Compound & Symmetry & Method & Energy of formation [eV/atom] \\
\hline
Ca2(OH)4·3H2O & C2 & r2SCAN+D3 & -1.57 \\
YbBrF & P4/nmm & r2SCAN+D4 & -3.18 \\